Computed values

With DFT (r2SCAN), we obtain for Ca6Mg5Al2Si11O36 (space group P1) a bulk modulus B0 of 121 GPa. Calculations on BaAgZnIn2 (space group Imm2) with DFT (r2SCAN) yield a bulk modulus B0 of 46 GPa. With r2SCAN+rVV10, we obtain for BaSrZnGa (space group R3m) a bulk modulus B0 of 18 GPa. With r2SCAN+U, we obtain for ferrobustamite (Ca5FeSi6O18) a bulk modulus B0 of 106 GPa. Calculations on LaY (space group R-3m) with DFT (r2SCAN) yield a bulk modulus B0 of 32 GPa. With DFT (r2SCAN), we obtain for Sr2AgAu (space group P21/m) a bulk modulus B0 of 36 GPa. With DFT (r2SCAN), we obtain for eta-Mo3Fe3N (space group Fd-3m) a bulk modulus B0 of 227 GPa. With DFT (r2SCAN), we obtain for Pd4Zn3Si (space group I4/mmm) a bulk modulus B0 of 165 GPa.